Computed values

| crystal | symmetry | system | functional | cell volume per atom [A^3/atom] |
|---|---|---|---|---|
| Ga2SeTe2 | Imm2 | +2.25% uniaxial strain along [100] | r²SCAN | 30.6 |
| FeCs3O4 | I4/mmm | - | PET-OMat-S (machine-learned potential) | 24.2 |
| AuPd3Ti4 | Pm | - | r2SCAN+D3(BJ)-ATM | 15.7 |
| PbCdNa2O4 | P2/m | - | WC | 13.3 |
| CoRu7Ta2 | P3m1 | - | GGA-PBEsol | 13.9 |
| TlNaZn3O4 | Cm | - | GGA-PBEsol | 13.8 |
| AuPd2Ta | I4/mmm | - | GGA-PBEsol | 15.5 |
| SnGdO | P4/nmm | - | r²SCAN | 20.9 |
| Ag2RaSiSe4 | I222 | - | r²SCAN | 27.5 |
| Sn2CdPbTe4 | P2/m | - | r²SCAN | 31.9 |
| Sr3MnN3 | Cmcm | - | GGA-PBEsol | 17.4 |
| GaWI6 | F-43m | - | GGA-PBEsol | 39.2 |